rev-vdW-DF2 run on Zr(C2H5)Br3* + H* → ZrBr3* + C2H6* on Al-terminated D0₂₃-ZrAl3(110) (remark: this method puts whole depositions too far uphill) finished: ΔE_rxn (species adsorbed separately) = 0.21 eV
rev-vdW-DF2 run on dissociation of adsorbed Al(CH3)3 into adsorbed Al(CH3)2 and CH3 on the Al/Ni-terminated NiAl(110) surface bearing 1.2 N,N'-diisopropylacetamidinate (iPr-amd) per nm², 1.64 nm² cell, iPr-amd: N,N'-diisopropylacetamidinate (remark: this method puts whole depositions too far uphill) finished: ΔE_rxn (species adsorbed separately) = -0.35 eV
RPBE//rev-vdW-DF2 run on dissociation of Ir(acac)(CO)* into Ir(CO)* and acac* on the Ir(100) surface, acac: acetylacetonate (remark: this method puts whole depositions too far uphill) finished: ΔE_rxn (species adsorbed separately) = -0.18 eV
ωB97M-V//r2SCAN+rVV10 run on otherwise unpassivated InAs(110) surface, reaction Ga(CH3)2* → GaCH3* + CH3* (decomposition of an adsorbed fragment; the group's CH3 moves to a surface In atom that is bonded to its site, and its Ga atom bonds to a surface As atom that is two bonds from its site) at two bonded surface atoms (In-CH3 and As-Ga(CH3)2), 1.57 nm² simulation cell (remark: not checked against measurements) finished: reaction energy (negative = exothermic) = 0.73 eV, ΔEr (product at best site found) = 0.45 eV
rev-vdW-DF2 run on the reaction CH3CH2I* → CH3CHI* + H* on Ru(0001) precovered with 2.5 acac per nm², 1.59 nm² cell, acac: acetylacetonate (remark: not checked against measurements) finished: ΔE_rxn (species adsorbed separately) = 0.96 eV
RPBE//rev-vdW-DF2 run on elementary step acac* + CH3CH2OH* -> Hacac* + CH3CH2O* on the Cu(111) surface, Hacac: acetylacetone (enol), acac: acetylacetonate (remark: not checked against measurements) finished: ΔE_rxn (species adsorbed separately) = -0.22 eV
HSE06-D3(BJ)//r2SCAN+rVV10 run on otherwise unpassivated GaSb(110) surface, reaction C(CH3)3* → H* + CH2C(CH3)2(g) (β-hydride elimination; the group's β H atom goes to a surface Sb atom that is bonded to its site) at two bonded surface atoms (Ga-C(CH3)3 and bare Sb), 1.58 nm² simulation cell (remark: not checked against measurements; its electronic state is in doubt) finished: reaction energy to the separated products = 1.35 eV, ΔE_rxn (adsorbed products, before desorption) = 1.19 eV
rev-vdW-DF2 run on the reaction Al(N(CH3)2)2(iPr-amd)* → Al(N(CH3)2)(iPr-amd)* + N(CH3)2* on Al/Cu-terminated θ-CuAl2(101), iPr-amd: N,N'-diisopropylacetamidinate (remark: this method puts whole depositions too far uphill) finished: ΔE_rxn (species adsorbed separately) = -0.65 eV
rev-vdW-DF2 run on Hf(NH2)Cl* → Hf(HCl)(NH)* on Hf/N-terminated HfN(100) (remark: this method puts whole depositions too far uphill) finished: ΔE_rxn (species adsorbed separately) = 3.35 eV
r2SCAN+rVV10 run on hydroxylated bixbyite Y2O3(111), with 3.1 bridging OH per nm², reaction OH* + MeOH → OMe* + H2O (surface group's replacement), 1.94 nm² cell (remark: not checked against measurements; the product isn't quite the equation's) finished: final-state energy with the by-product desorbed, referenced to the isolated reactants = -0.02 eV, pre-desorption reaction energy E_rxn (vs. separated reactants) = -1.10 eV, energy change on desorption of the product molecule (adsorbed → gas) = 1.08 eV
r2SCAN+rVV10//rev-vdW-DF2 run on the reaction SiH2* → SiH* + H* on Co/Si-terminated CoSi2(110) (remark: not checked against measurements) finished: ΔE_rxn (species adsorbed separately) = -0.53 eV
r2SCAN+rVV10 run on Ge(110), with one F on each top Ge atom, etch step (*Ge)GeF3 + H(g) → *Ge• + GeHF3(g) (H• breaking the last Ge-Ge back bond; once the site has reacted with 2 F2), 1.36 nm² cell (remark: not checked against measurements; other bonds change too) finished: energy change of reaction, separated reactants to products after desorption = -1.58 eV, energy of the adsorbed product state with respect to the separated reactants = -2.28 eV, energy of the desorbed gaseous product relative to its adsorbed state = 0.71 eV
rev-vdW-DF2//r2SCAN+rVV10 run on Si(111), with one H on each top Si atom, etch step (*Si)SiI3 + HI(g) → *SiH + SiI4(g) (HI breaking the last Si-Si back bond; once the site has reacted with 2 HI), 1.15 nm² cell (remark: not checked against measurements; may include the relief of strain in an etched pit; other bonds change too) finished: energy change on forming the adsorbed products from the separated reactants = -0.91 eV
r2SCAN+rVV10//rev-vdW-DF2 run on elementary step Al(CH2CHCH2)I* + * → Al(CH2CHCH2)* + I* on Ni2Al3(10-11) with Al termination (remark: this method puts whole depositions too far uphill) finished: ΔE_rxn (species adsorbed separately) = -0.01 eV
optB88-vdW//rev-vdW-DF2 run on N2O* → N2* + O* on Rh(111) with 2.5 Me-amd per nm², 1.57 nm² cell, Me-amd: N,N'-dimethylacetamidinate (remark: not checked against measurements) finished: ΔE_rxn (species adsorbed separately) = -2.39 eV
optB88-vdW//rev-vdW-DF2 run on the reaction Al(N(CH3)2)2(Cp)* → Al(N(CH3)2)2* + (Cp)* on Al/Cu-terminated η2-CuAl(001) (axes b < c < a) (remark: this method puts whole depositions too far uphill; an adsorbate's ring lies on the surface, and has nearly left its metal) finished: ΔE_rxn (species adsorbed separately) = -0.27 eV
r2SCAN+rVV10//rev-vdW-DF2 run on reaction SiH3CH3* → CH3* + SiH3* on Si-terminated tetragonal MoSi2(112) precovered with 12.1 O per nm², periodic surface cell of 1.24 square nanometres (remark: not checked against measurements; the surface itself rearranges; the layer rearranges into a higher form than its reference, and a lower one may exist; the layer has a lower arrangement that the search missed; may include a further rebuilding of the surface) finished: ΔE_rxn (species adsorbed separately) = -0.92 eV
rev-vdW-DF2 run on cyclo[C(CH2CH3)(SiCl2)CHCHCHCH]* → cyclo[C(CH2CH3)(SiCl)CHCHCHCH]* + Cl* on the Ni/Si-terminated NiSi(010) surface (axes b < a < c) (remark: not checked against measurements) finished: ΔE_rxn (species adsorbed separately) = -0.11 eV
r2SCAN+rVV10//rev-vdW-DF2 run on decomposition of surface-bound MoO(OH)Br2 to surface-bound MoOBr2 and OH on silicon-terminated Mo5Si3(110) (remark: this method puts whole depositions too far uphill) finished: ΔE_rxn (species adsorbed separately) = -0.24 eV
optB88-vdW//rev-vdW-DF2 run on dissociation of adsorbed CH3C(CH2)O into adsorbed CH2C(CH2)O and H on Pt(111) (remark: not checked against measurements) finished: ΔE_rxn (species adsorbed separately) = -0.11 eV
RPBE//r2SCAN+rVV10 run on uncovered GaAs (110) crystal face, etch step (*AsH)(*Br)2GaBr → the surface without it + GaBr3(g) (GaBr3 leaving; once the site has reacted with 3 HBr), lateral cell size: 1.35 nm² (remark: not checked against measurements) finished: reaction energy to separated products = 0.18 eV
r2SCAN on r2SCAN+rVV10 geometries run on a-Ga2O3, reaction Ga-O + HCl → Ga-Cl + H-O of one molecule with one Ga-O bond, for cleavage of one 1.84 Å bond selected for a low transition-state energy, where the attacked Ga has 4 O neighbors and the departing O has 3 Ga neighbors, with angles of 94° and 118° to the bond at that O (remark: the same calculation in r2SCAN+rVV10 missed its lab check on reaction energies; a learned potential made the glass; other bonds change too; the search is unsure in glasses with a metal; the molecule splits at another bond first; the attacked bond doesn't fully break) finished: overall reaction energy from the free gas molecule and guest-free glass to the product (negative if downhill) = -0.11 eV
r2SCAN+rVV10 run on clean (111) surface of Ni, reaction SiH4 → SiH3* + H* (dissociative adsorption), 0.83 nm² simulation cell (remark: not checked against measurements) finished: reaction energy from separated reactants to product = -2.45 eV
rev-vdW-DF2 on r2SCAN+rVV10 geometries run on a-HfSiO4, reaction Si-O + HBr → Si-Br + H-O of one molecule with one Si-O bond, one 1.6 Å bond screened for low saddle-point and product energies, nearest neighbours 4 O for the attacked Si and 2 Si for the leaving O, whose bond angle is 130° (remark: the same calculation in r2SCAN+rVV10 missed its lab check on reaction energies; a learned potential made the glass; the search is unsure in glasses with a metal; the attacked bond doesn't fully break) finished: overall reaction energy from the free gas molecule and guest-free glass to the product (negative if downhill) = -0.31 eV